Q: What does PBE give for a (10-10)-oriented CaCdPb surface in P-62m (13.3 Å film)?
A: The electronic DOS in a window of about ±0.2 eV centered on the Fermi energy is 0.383 states/eV per atom.

Task: estimate the r2SCAN result for FeCoPtNi in R3m.
Answer: electronic DOS in a window of about ±0.4 eV centered on the Fermi energy 0.958 states/eV per atom, spin polarization near E_F -70.25 % and largest on-site spin moment 3.042 Bohr magnetons

Task: estimate the PBE result for HfZrPbSiO8 in I-4m2 (remark: doubtful: it includes the strain energy of another functional's geometry).
Answer: enthalpy of formation -2.45 eV per atom

Q: What does r2SCAN give for the neutral Ti vacancy (site 3 of 3) in HfTi5N6 in P2/m (24-atom cell, from the pure elements)?
A: The defect formation energy is 3.02 eV.

Q: What does LDA give for a (100)-oriented alpha-diplatinum silicide surface (5.9 Å film) (remark: doubtful: it includes the strain energy of another functional's geometry)?
A: The γ_surf is 1.94 J m-2.

Q: What does PBEsol give for a 2D sheet of 1T-platinum diselenide in P-3m1 (3 layers)?
A: The work function φ is 4.70 eV.

Q: What does r2SCAN give for the neutral Ge vacancy in Mg2GeSiO6 in R3 (40-atom cell, from the pure elements) (remark: doubtful: it includes the strain energy of another functional's geometry)?
A: The defect formation energy is 10.72 eV.

Task: estimate the PBEsol result for Ga2AsBr in Pmn21.
Answer: enthalpy of formation -0.25 eV per atom

Task: estimate the r2SCAN+D3(BJ) result for a 2D sheet of BiSbSeTe2 in P2/m (2 layers).
Answer: electron band mass 0.10 m_e

Task: estimate the r2SCAN result for half-Heusler VFeSb.
Answer: calculated VBM–CBM gap 0.60 eV

Task: estimate the LDA result for a (001)-oriented CaGe surface in Cmcm (3.9 Å film).
Answer: electronic DOS in a window of about ±0.2 eV centered on the Fermi energy 1.150 states/eV per atom

Q: What does PBEsol give for TaWTe4 in Pmn21?
A: The electronic DOS in a window of about ±0.4 eV centered on the Fermi energy is 0.370 states/eV per atom.

Q: What does PBE give for a (0001) film of Cu3Sn (about 9 Å thick, with Rh for the outermost Sn)?
A: The mean nearest-neighbour (NN) spacing is 2.603 Å, the geometric thickness (center to center of the outermost atoms) is 6.396 Å and the d_NN between a substituted site and the rest of the film is 2.592 Å.

Q: What does PBEsol give for a (111) thin film of tungsten (about 7 Å thick, with Ta for the outermost W)?
A: The work function φ is 3.71 eV.

Q: What does LDA give for Al2PAs in Pmn21?
A: The arithmetic mean of the Voigt and Reuss shear moduli is 46.00 GPa, the aggregate Young's modulus Y (VRH) is 116.1 GPa, the polycrystalline Poisson's ratio ν (Hill average) is 0.262, the Vickers hardness (empirical model) is 6.946 GPa, the v_L (polycrystal) is 6.739 km/s and the polycrystalline shear wave velocity is 3.827 km/s.

Task: estimate the rSCAN result for Hf3ZrS4Te4 in Cm (remark: doubtful: it includes the strain energy of another functional's geometry).
Answer: enthalpy of formation -1.37 eV per atom

Task: estimate the PBEsol result for a neutral As-on-Al antisite defect (site 3 of 3) in Ga2Al3P4As in Cm (30-atom cell).
Answer: mean radial displacement of the defect's first coordination shell (positive outward) 0.118 Å and maximum host-atom displacement Δr_max 0.126 Å

Task: estimate the PBEsol result for a neutral Sb-on-B antisite defect in GaBSb2 in R3m (28-atom cell, from the pure elements).
Answer: defect formation energy 0.11 eV

Q: What does PBEsol give for a neutral As interstitial in CuAu-ordered InAlAs2 in P-4m2 (32-atom cell) (remark: doubtful: the moment doesn't fit the electron count, so bands are partly filled on this k-mesh)?
A: The calculated E_gap (HOMO-LUMO) is 0.000 eV.

Task: estimate the PBEsol result for a (101)-oriented ZnIn2 surface in I4/mcm (6.3 Å film).
Answer: mean nearest-neighbour (NN) spacing 2.785 Å, slab thickness between the outermost nuclei 4.977 Å and smallest interatomic separation 2.612 Å

Task: estimate the PBE result for the neutral As vacancy in Al4PAsSb2 in R3m (32-atom cell) (remark: doubtful).
Answer: total spin magnetic moment of the cell 0.092 Bohr magnetons and largest on-site spin moment 0.004 Bohr magnetons

Task: estimate the PBEsol result for a Cl atom occupying a Te lattice site (6-fold site) in a sheet of GeIn2Te4 (6.25% Cl).
Answer: work function φ 4.91 eV

Q: What does WC give for a neutral Cl vacancy in K2BrCl in P4/mmm (32-atom cell, from the pure elements)?
A: The defect formation energy is 5.23 eV.

Q: What does LDA give for a (0001)-oriented Nb2Mn surface in P-3m1 (5.7 Å film) (remark: doubtful: it includes the strain energy of another functional's geometry)?
A: The γ_surf is 2.53 J m-2.

Task: estimate the r2SCAN+D3(BJ) result for a (110)-oriented zinc blende boron phosphide surface (12.8 Å film).
Answer: electron affinity 5.05 eV

Q: What does PBEsol give for TaNb3C4 in Pm-3m (remark: doubtful: the k-mesh, or the interpolation on it, may be too coarse)?
A: The electronic DOS in a window of about ±0.4 eV centered on the Fermi energy is 0.349 states/eV per atom.

Q: What does PBEsol give for a Cl atom occupying a S lattice site (next to 3 Ti) in Na2CuTiS4 in P-6m2 (25% Cl)?
A: The electronic DOS in a window of about ±0.4 eV centered on the Fermi energy is 0.371 states/eV per atom.

Task: estimate the PBEsol result for the (010) surface of CaHfPt2 in Amm2 (8.5 Å film).
Answer: work function φ 3.14 eV

Task: estimate the LDA result for As substituting for Se in ZrSnS2Se2 in P2/m (1 in 8).
Answer: electronic DOS in a window of about ±0.4 eV centered on the Fermi energy 0.236 states/eV per atom

Q: What does PBEsol give for C substituting for N (next to 4 Ga) in Ga5AlN3P3 in P3m1 (1 in 12)?
A: The calculated E_gap (HOMO-LUMO) is 0.000 eV.

Task: estimate the LDA result for a (110)-oriented Li2ZnGe surface in F-43m (8.6 Å film).
Answer: electronic DOS in a window of about ±0.2 eV centered on the Fermi energy 0.088 states/eV per atom

Task: estimate the vdW-DF-C09 result for the neutral Mn vacancy in L12 MnZn3 (32-atom cell, Mn-rich) (remark: not the ground state; doubtful: it includes the strain energy of another functional's geometry).
Answer: defect formation energy 1.34 eV